V_N–S complex near the Si3N4/polar GaN interface, depth 1.2 Å in a-Si3N4 from interface 1 with the Ga face (0001) of GaN / HSE06 (remark: one site in one model; shallow levels aren't counted) / stable charge state q for EF anywhere in the GaN band gap: 1 e
Zn on Ga's site with added H near the interface of Al2O3 on GaN(0001), 3.4 Å inside GaN from interface 1, Al2O3/GaN on the (0001) Ga face / r2SCAN (remark: one site in one model; shallow levels aren't counted) / stable charge state q for EF anywhere in the GaN band gap: 0.00 e